MnNiF6 (R-3), neutral Ni vacancy, 32-atom cell
functional: LDA+U
remark: doubtful: the moment doesn't fit the electron count, so bands are partly filled on this k-mesh
total spin magnetic moment of the cell: 16.82 Bohr magnetons
largest on-site spin moment: 2.879 Bohr magnetons

La2Ti13Se12 (P1), middle pair
functional: optPBE-vdW
remark: doubtful: it includes the strain energy of another functional's geometry
E_int of the pair (< 0 for attraction): -1.268 eV

MgO8Cl2 (P21/c), substitutional N on the O site (site 4 of 4), sublattice concentration 1/32
functional: HSE
remark: doubtful: it includes the strain energy of another functional's geometry
energy of substitution: 4.65 eV

zinc cadmium tin oxide (Zn5CdSnO8) (Immm)
functional: HSE
remark: doubtful: the cell and its end members may not have kept one structure
Cd6SnO8–Zn6SnO8 mixing energy (Fm-3m endmembers as reference): 27.05 meV/atom

platinum rhodium sulfide (PtRh2S4) (I41/amd), substitutional Sb on the S site, sublattice concentration 1/16
functional: HSE
density of states N(E) averaged over approximately E_F ± 0.4 eV: 0.374 states/eV per atom

W-Ru compound W8Ru (I4/mmm)
functional: PET-MAD-S 1.6 (machine-learned potential)
formation energy: 0.04 eV/atom

Ru-Pd-Ga compound Ru5PdGa6 (Immm), (001) surface, 6.4 Å thick layer
functional: HSE
calculated band gap: 0.00 eV

Ba2ScRuO6 (Fm-3m), neutral Sc interstitial, 30-atom cell
functional: r²SCAN
remark: not the ground state
total spin magnetic moment of the cell: 6 Bohr magnetons
largest on-site spin moment: 1.632 Bohr magnetons